formula & symmetry & case & theory & mean H–F distance over 2 neighbors of the defect H atom in a 72-site cell with one k-point [angstrom] & hydrogen–fluorine contact distance to the closest acceptor in front of the defect's H (supercell of 72 sites, single-k-point sampling) [angstrom] \\
\hline
CaF2 & Fm-3m & vacancy of Ca next to interstitial H, charge -1, C2v symmetry & RPBE at r2SCAN's lattice & 1.155 & 1.159 \\